Computed values

AM05 predicts that Ta6FeAlGa (space group P-6, hexagonal) has a density of states within about 0.4 eV of the Fermi level of 0.643 states/eV per atom. r2SCAN+SOC gives a tin-for-gallium substitution in Sc3RuGa2Al3 (space group P31m, trigonal) (1 in 6) a density of states within about 0.4 eV of the Fermi level of 0.455 states/eV per atom. DFT (LDA) gives a germanium-for-tin substitution in Sr2Pt4Ga3Sn (space group P-4m2, tetragonal) (1 in 4) a density of states within about 0.4 eV of the Fermi level of 0.487 states/eV per atom. MS2 gives an indium-for-magnesium substitution in LiMgPdSn (space group F-43m, cubic) (12.5% In) a density of states within about 0.4 eV of the Fermi level of 0.248 states/eV per atom.